Calculations on a freestanding sheet of NbMoS4 (space group Pmma) (1 monolayer) with PBE+D3(BJ) yield a density of states within about 0.2 eV of the Fermi level of 0.489 states/eV per atom.

With r²SCAN, we obtain for a (110) slab of BaSrPt2Sb6 (space group Amm2) (slab thickness = 10.6 Å) (remark: doubtful) a density of states within about 0.2 eV of the Fermi level of 0.429 states/eV per atom.

With PBEsol, we obtain for the (100) surface of TaV (space group Cmmm) (4.8 Å film) a density of states within about 0.2 eV of the Fermi level of 0.926 states/eV per atom.

With PBE, we obtain for C40 NbSi2 (space group P6222) a density of states within about 0.2 eV of the Fermi level of 0.389 states/eV per atom.

Calculations on a (100) slab of TaWN2 (space group Pmn21) (slab thickness = 6.1 Å) with WC yield a density of states within about 0.2 eV of the Fermi level of 0.335 states/eV per atom.

Calculations on a freestanding sheet of VCrP2Se8 (space group C2) (1 monolayer) with rVV10 yield a density of states within about 0.2 eV of the Fermi level of 0.393 states/eV per atom, a spin polarisation near the Fermi level of 72.98 % and a largest spin moment on one atom of 2.700 μB.

With PBE, we obtain for a (11-20) slab of ZnFeTe2 (space group P-3m1) (slab thickness = 4.2 Å) (remark: doubtful) a density of states within about 0.2 eV of the Fermi level of 1.193 states/eV per atom.

Calculations on a sheet of Ge2MnTe4 (space group R3m) (1 layer) with rev-vdW-DF2 yield a density of states within about 0.2 eV of the Fermi level of 0.448 states/eV per atom, a spin polarisation near the Fermi level of -19.97 % and a largest spin moment on one atom of 3.063 μB.

Calculations on the (101) surface of SrCo2As2 (space group I4/mmm) (3.7 Å film) with PBEsol yield a density of states within about 0.2 eV of the Fermi level of 0.862 states/eV per atom, a spin polarisation near the Fermi level of -64.69 % and a largest spin moment on one atom of 0.828 μB.

Calculations on IrCoGeSi (space group P21) with optB88-vdW yield a density of states within about 0.2 eV of the Fermi level of 0.352 states/eV per atom.

Calculations on the (100) surface of NiZnGa4 (space group C2/m) (6.7 Å film) with LDA (remark: doubtful: the k-mesh, or the interpolation on it, may be too coarse) yield a density of states within about 0.2 eV of the Fermi level of 0.490 states/eV per atom.

Calculations on a (010)-cut slab of WMoSi4 (~8 Å thick ({001} of the parent tetragonal lattice), outermost Si replaced by Al) with LDA (VWN) (remark: doubtful) yield a density of states within about 0.2 eV of the Fermi level of 0.751 states/eV per atom.